| Crystal | Space group | System | Theory | Remark | Result |
|---|---|---|---|---|---|
| zirconium (Zr) | Fm-3m | (111)-oriented surface, 10.3 Å thick | DFT (PBEsol) | - | near-Fermi-level density of states (DOS, window half-width ≈ 0.2 eV) 1.582 states/eV per atom |
| C2I2LaY | Cm | two-dimensional crystal, 1 monolayer | PBE+D3(BJ) | - | near-Fermi-level density of states (DOS, window half-width ≈ 0.2 eV) 0.296 states/eV per atom |
| Co4Ni2Rh | R3m | - | DFT (PBE) | - | near-Fermi-level density of states (DOS, window half-width ≈ 0.2 eV) 1.253 states/eV per atom; DOS spin polarization near E_F -62.80 %; maximum atom-resolved spin moment 1.870 μB |
| CN5Zr6 | Cmmm | (010)-oriented surface, 13.7 Å thick | DFT (PBEsol) | - | near-Fermi-level density of states (DOS, window half-width ≈ 0.2 eV) 0.286 states/eV per atom |
| CsCl-type MnV | - | (110)-oriented surface, 10.1 Å thick | DFT (PBEsol) | doubtful | near-Fermi-level density of states (DOS, window half-width ≈ 0.2 eV) 0.883 states/eV per atom |
| tetragonal rutile vanadium(IV) oxide | - | (100)-oriented surface, 6.8 Å thick | RPBE | - | near-Fermi-level density of states (DOS, window half-width ≈ 0.2 eV) 0.379 states/eV per atom; DOS spin polarization near E_F 98.76 %; maximum atom-resolved spin moment 1.476 μB |
| InPtSn | Pmmn | (010)-oriented surface, 9.1 Å thick | DFT (PBEsol) | - | near-Fermi-level density of states (DOS, window half-width ≈ 0.2 eV) 0.436 states/eV per atom |
| Ge2Na6Zn | C2/m | (010)-oriented surface, 10.4 Å thick | PBEsol+D3(BJ) | - | near-Fermi-level density of states (DOS, window half-width ≈ 0.2 eV) 0.209 states/eV per atom |
| C2WZr | P-6m2 | (11-20)-oriented surface, 9.3 Å thick | DFT (PBEsol) | - | near-Fermi-level density of states (DOS, window half-width ≈ 0.2 eV) 0.539 states/eV per atom |
| ISi2Y3 | P-3m1 | (11-20)-oriented surface, 8.3 Å thick | DFT (PBEsol) | - | near-Fermi-level density of states (DOS, window half-width ≈ 0.2 eV) 0.522 states/eV per atom |
| HfZrTiN3 | P3m1 | (11-20) surface, 6.3 Å film | DFT (r2SCAN) | - | near-Fermi-level density of states (DOS, window half-width ≈ 0.2 eV) 0.486 states/eV per atom |
| GeHf2 | - | (101)-oriented film, film thickness ~8 Å | DFT (PBE) | - | near-Fermi-level density of states (DOS, window half-width ≈ 0.2 eV) 0.714 states/eV per atom |
| CoNi2Si6 | P-3m1 | (11-20) surface, 7.6 Å film | DFT (PBE) | - | near-Fermi-level density of states (DOS, window half-width ≈ 0.2 eV) 0.282 states/eV per atom |
| gallium(III) antimonide (GaSb) | I-4m2 | (100)-oriented surface, 10.9 Å thick | DFT (PBEsol) | - | near-Fermi-level density of states (DOS, window half-width ≈ 0.2 eV) 0.369 states/eV per atom |
| indium sesquitelluride (In2Te3) | R-3m | two-dimensional crystal, 3-layer slab | LDA (VWN)+SOC | - | near-Fermi-level density of states (DOS, window half-width ≈ 0.2 eV) 0.345 states/eV per atom |
| bcc elemental potassium | - | (111)-oriented surface, 12.1 Å thick | DFT (PBEsol) | - | near-Fermi-level density of states (DOS, window half-width ≈ 0.2 eV) 0.771 states/eV per atom |
| rock-salt ScN | Fm-3m | (110) surface, 7.9 Å film | revPBE | - | near-Fermi-level density of states (DOS, window half-width ≈ 0.2 eV) 0.116 states/eV per atom |
| NbW3 | Cmmm | (010)-oriented surface, 6.7 Å thick | revPBE | doubtful | near-Fermi-level density of states (DOS, window half-width ≈ 0.2 eV) 0.907 states/eV per atom |
| Mo2Ta | Fmmm | (100)-oriented surface, 6.3 Å thick | RPBE | - | near-Fermi-level density of states (DOS, window half-width ≈ 0.2 eV) 1.307 states/eV per atom |
| NbRu2Ti | Fm-3m | (110)-oriented surface, 8.7 Å thick | DFT (PBEsol) | doubtful | near-Fermi-level density of states (DOS, window half-width ≈ 0.2 eV) 0.669 states/eV per atom |
| calcium diantimonide (CaSb2) | P21/m | (010)-oriented surface, 10.7 Å thick | WC | - | near-Fermi-level density of states (DOS, window half-width ≈ 0.2 eV) 0.538 states/eV per atom |
| CoFe2Pd | P4/mmm | (110)-oriented surface, 3.8 Å thick | revPBE | - | near-Fermi-level density of states (DOS, window half-width ≈ 0.2 eV) 0.866 states/eV per atom; maximum atom-resolved spin moment 2.972 μB |
| β-tin Si | I41/amd | - | DFT (r2SCAN) | - | near-Fermi-level density of states (DOS, window half-width ≈ 0.2 eV) 0.329 states/eV per atom; mean carrier speed at the Fermi energy 13.15 10⁵ m/s |
| Al3Lu | P63/mmc | - | DFT (PBEsol) | - | near-Fermi-level density of states (DOS, window half-width ≈ 0.2 eV) 0.417 states/eV per atom |